Calculated properties

| compound | symmetry | system | method | remark | electron effective mass [m_0] |
|---|---|---|---|---|---|
| YBiGa2O6 | R3 | - | r2SCAN meta-GGA | - | 0.64 |
| Ca2AsCl | P3m1 | - | DFT (PBEsol) | - | 0.32 |
| orthorhombic Y3NbO7 | Cmcm | - | WC | doubtful | 1.82 |
| monoclinic Sn3SSe5 | Cm | two-dimensional crystal, 2-layer stack | PBEsol+D3 | doubtful | 0.31 |
| monoclinic GeSiO4 | C2 | - | r2SCAN meta-GGA | - | 0.60 |
| Ag4Zn2Si2S5O3 | P1 | - | r2SCAN meta-GGA | - | 0.29 |
| rhombohedral Y2Al3In3N8 | R-3m | - | DFT (PBE) | - | 0.44 |
| cubic Li6CdCl8 | Fm-3m | - | PBE+D3(BJ) | - | 0.49 |
| orthorhombic hafnium chloronitride | Pmmn | - | GLLB-SC | doubtful | 0.69 |
| trigonal Cd6Te5Se | P31m | - | DFT (PBE) | - | 0.05 |
| rhombohedral Hf2N2ClBr | R3m | - | PBE+D3(BJ) | - | 0.98 |
| HfSSe | - | two-dimensional crystal | DFT (PBEsol) | - | 0.30 |
| tetragonal HfZrTiGeO8 | I-4 | - | r2SCAN meta-GGA | - | 2.65 |
| ZrCoBi | F-43m | - | DFT (PBEsol) | - | 1.61 |
| Al2PAs | R3m | - | r2SCAN meta-GGA | - | 0.32 |
| orthorhombic antimony(III) selenide | Pnma | two-dimensional crystal, 1-layer-thick film | DFT-LDA | doubtful | 0.14 |